DFT results

Within DD-PBE0 on HSE06 geometries, the As<sub>Ga</sub>-Be<sub>Ga</sub> complex in GaAs (charge 0, spin 1/2, about Cs symmetry, nucleus: As with 3 Ga at 2.46 to 2.47 Å and 1 As at 2.58 Å, with the most spin) is found to have a quadrupole coupling constant e²qQ/h of ⁷⁵As of 109 MHz and a spin density integrated over the atom's Voronoi cell of 0.185 electrons.